1. PdTe2 (Cmce): r2SCAN+rVV10 electrons per atom (filled shells, Pd 4d) 9.1, band centre from the Fermi level (filled shells, Pd 4d) -3.96 eV, electrons per atom (filled shells, Te 5s) 1.9, band centre from the Fermi level (filled shells, Te 5s) -11.72 eV, electrons per atom (filled shells, Te 5p) 4.1, band centre from the Fermi level (filled shells, Te 5p) -3.41 eV
2. cubic YPo (Fm-3m): r2SCAN+rVV10 electrons per atom (filled shells, Y 4d) 2.2, band centre from the Fermi level (filled shells, Y 4d) -3.10 eV, electrons per atom (filled shells, Po 6p) 4.5, band centre from the Fermi level (filled shells, Po 6p) -4.53 eV
3. alpha-ZrP (Zr(HPO4)2·H2O): r2SCAN+rVV10 electrons per atom (filled shells, Zr 4d) 1.7, band centre from the valence band top (filled shells, Zr 4d) -3.68 eV, electrons per atom (filled shells, H 1s) 0.4, band centre from the valence band top (filled shells, H 1s) -6.68 eV, electrons per atom (filled shells, P 3p) 1.1, band centre from the valence band top (filled shells, P 3p) -4.94 eV
4. tetragonal K2Cu2TiS4 (P42/mcm): r2SCAN electrons per atom (filled shells, K 3p) 6.0, band centre from the valence band top (filled shells, K 3p) -14.08 eV, electrons per atom (filled shells, Cu 3d) 9.7, band centre from the valence band top (filled shells, Cu 3d) -1.91 eV, electrons per atom (filled shells, Ti 3d) 2.9, band centre from the valence band top (filled shells, Ti 3d) -2.70 eV
5. monoclinic Rb3NpO4(OH)2·H2O (P21/c): r2SCAN electrons per atom (filled shells, Rb 4p) 6.0, band centre from the valence band top (filled shells, Rb 4p) -9.13 eV, electrons per atom (filled shells, Np 6d) 1.8, band centre from the valence band top (filled shells, Np 6d) -3.04 eV, electrons per atom (filled shells, Np 5f) 3.6, band centre from the valence band top (filled shells, Np 5f) -1.67 eV
6. tetragonal Ti2Nb2Ni2C (I-4m2): r2SCAN electrons per atom (filled shells, Ti 3d) 2.9, band centre from the Fermi level (filled shells, Ti 3d) -1.96 eV, electrons per atom (filled shells, Nb 4d) 4.2, band centre from the Fermi level (filled shells, Nb 4d) -2.40 eV, electrons per atom (filled shells, Ni 3d) 8.8, band centre from the Fermi level (filled shells, Ni 3d) -2.25 eV
7. La2ScPt7P3 (I-4m2): r2SCAN electrons per atom (filled shells, Pt 5d) 8.9, band centre from the Fermi level (filled shells, Pt 5d) -3.93 eV, electrons per atom (filled shells, P 3p) 3.6, band centre from the Fermi level (filled shells, P 3p) -5.00 eV
8. orthorhombic PbCu3TeO7 (Pnma): r2SCAN+U electrons per atom (filled shells, Te 5s) 0.7, band centre from the valence band top (filled shells, Te 5s) -10.17 eV, electrons per atom (filled shells, Te 5p) 1.3, band centre from the valence band top (filled shells, Te 5p) -5.98 eV, electrons per atom (filled shells, O 2p) 5.1, band centre from the valence band top (filled shells, O 2p) -3.22 eV
9. tetragonal MgCo4Ge6 (I-42m): r2SCAN electrons per atom (filled shells, Co 3d) 8.1, band centre from the Fermi level (filled shells, Co 3d) -2.24 eV, electrons per atom (filled shells, Ge 4s) 1.5, band centre from the Fermi level (filled shells, Ge 4s) -9.14 eV, electrons per atom (filled shells, Ge 4p) 2.8, band centre from the Fermi level (filled shells, Ge 4p) -4.16 eV
10. ScInO3 (P63/mmc): r2SCAN electrons per atom (filled shells, O 2p) 5.0, band centre from the valence band top (filled shells, O 2p) -1.88 eV
11. CaIn3Sn2 (Cmmm): r2SCAN electrons per atom (filled shells, Sn 5p) 2.5, band centre from the Fermi level (filled shells, Sn 5p) -2.90 eV
12. orthorhombic CsLu2Cu3Se5 (Cmcm): r2SCAN electrons per atom (filled shells, Cs 5p) 6.0, band centre from the valence band top (filled shells, Cs 5p) -8.71 eV, electrons per atom (filled shells, Lu 5d) 2.0, electrons per atom (filled shells, Lu 4f) 14, band centre from the valence band top (filled shells, Lu 4f) -5.20 eV, electrons per atom (filled shells, Cu 3d) 9.8
13. orthorhombic BaSnOTe (Pnma): r2SCAN+rVV10 electrons per atom (filled shells, O 2p) 5.1, band centre from the valence band top (filled shells, O 2p) -3.21 eV, electrons per atom (filled shells, Te 5s) 1.8, band centre from the valence band top (filled shells, Te 5s) -10.79 eV, electrons per atom (filled shells, Te 5p) 4.7, band centre from the valence band top (filled shells, Te 5p) -2.15 eV
14. orthorhombic Sr3In8Sn3 (Immm): r2SCAN electrons per atom (filled shells, In 5s) 1.2, band centre from the Fermi level (filled shells, In 5s) -5.65 eV, electrons per atom (filled shells, In 5p) 2.2, band centre from the Fermi level (filled shells, In 5p) -3.04 eV, electrons per atom (filled shells, Sn 5s) 1.6, band centre from the Fermi level (filled shells, Sn 5s) -6.78 eV
15. monoclinic KLa2OsO6 (P21/c): r2SCAN electrons per atom (filled shells, K 3p) 5.9, band centre from the valence band top (filled shells, K 3p) -12.92 eV, electrons per atom (filled shells, La 5d) 1.1, band centre from the valence band top (filled shells, La 5d) -3.65 eV, electrons per atom (filled shells, La 4f) 0.2, band centre from the valence band top (filled shells, La 4f) -2.69 eV
16. monoclinic Pd2PtGa8 (C2/m): r2SCAN electrons per atom (filled shells, Ga 4p) 2.0, band centre from the Fermi level (filled shells, Ga 4p) -4.32 eV